EuTe (P63/mmc) by r2SCAN+U, with Eu²⁺ and U = 5 eV → position of the lowest unoccupied 4f level (r2SCAN+U) 9.3 eV, uppermost filled 4f level position calculated with r2SCAN + Hubbard U -1.1 eV
KEuCl3 (Cmcm) by r2SCAN+U, with Eu²⁺ and U = 5 eV → position of the lowest unoccupied 4f level (r2SCAN+U) 12.2 eV, uppermost filled 4f level position calculated with r2SCAN + Hubbard U 1.6 eV
EuCN2 (R-3m) by r2SCAN+U, with Eu²⁺ and U = 5 eV → position of the lowest unoccupied 4f level (r2SCAN+U) 12.0 eV, uppermost filled 4f level position calculated with r2SCAN + Hubbard U 1.5 eV
Eu(PF6)Cl (P6_3/mmc) by r2SCAN+U, with Eu²⁺ and U = 5 eV → position of the lowest unoccupied 4f level (r2SCAN+U) 12.8 eV, uppermost filled 4f level position calculated with r2SCAN + Hubbard U 1.9 eV
EuGaBO4 (P6_3) by r2SCAN+U, with Eu²⁺ and U = 5 eV → position of the lowest unoccupied 4f level (r2SCAN+U) 12.5 eV, uppermost filled 4f level position calculated with r2SCAN + Hubbard U 2.0 eV
EuHfO3 (Pm-3m) by r2SCAN+U, with Eu²⁺ and U = 5 eV → position of the lowest unoccupied 4f level (r2SCAN+U) 12.2 eV, uppermost filled 4f level position calculated with r2SCAN + Hubbard U 1.3 eV
LiEuInS3 (Cmcm) by r2SCAN+U, with Eu²⁺ and U = 5 eV → position of the lowest unoccupied 4f level (r2SCAN+U) 10.7 eV, uppermost filled 4f level position calculated with r2SCAN + Hubbard U 0.4 eV
EuBeSiO4 (P6_3) by r2SCAN+U, with Eu²⁺ and U = 5 eV → position of the lowest unoccupied 4f level (r2SCAN+U) 12.5 eV, uppermost filled 4f level position calculated with r2SCAN + Hubbard U 2.1 eV
EuGaBS4 (P2) by r2SCAN+U, with Eu²⁺ and U = 5 eV → position of the lowest unoccupied 4f level (r2SCAN+U) 9.3 eV, uppermost filled 4f level position calculated with r2SCAN + Hubbard U -1.0 eV
Eu3GeS4Br2 (P31m) by r2SCAN+U, with Eu²⁺ and U = 5 eV → position of the lowest unoccupied 4f level (r2SCAN+U) 11.1 eV, uppermost filled 4f level position calculated with r2SCAN + Hubbard U 0.8 eV
EuBeCl4 (I41/a) by r2SCAN+U, with Eu²⁺ and U = 5 eV → position of the lowest unoccupied 4f level (r2SCAN+U) 11.7 eV, uppermost filled 4f level position calculated with r2SCAN + Hubbard U 1.2 eV
EuB2O3F2 (Pmn2_1) by r2SCAN+U, with Eu²⁺ and U = 5 eV → position of the lowest unoccupied 4f level (r2SCAN+U) 13.4 eV, uppermost filled 4f level position calculated with r2SCAN + Hubbard U 2.4 eV